Calculated properties

| formula | symmetry | method | V/N [Å^3/atom] |
|---|---|---|---|
| YPt2Ge2 | I4/mmm | PBEsol | 18 |